Simulation summary

* zincblende beryllium telluride, carriers: both: PBEsol, with HSE06's band energies ambipolar mobility 490 cm²/(V s)
* CuSbTe [C2/m, no. 12]: r2SCAN+rVV10 cell volume per atom 27.9 Å^3/atom
* V2BeO6 [C2, no. 5]: r2SCAN+U cell volume per atom 13.9 Å^3/atom
* Sn3Pt4Zr3YSb [P-43m, no. 215]: HSE06 computed bandgap 1.31 eV